Simulation summary

r²SCAN solubility by mass action in a pair-diffusion simulation gives 40 nm of Si with 5×10²⁰ cm⁻³ P on 1×10¹⁸ cm⁻³ B, after 0.001 s at 1210 °C an active dopant at the surface of 29.3 10¹⁹ cm⁻³.